[MACE-MPA-0 (machine-learned potential)] HfSrBaS4 (#107): V/N = 26.8 Å3/atom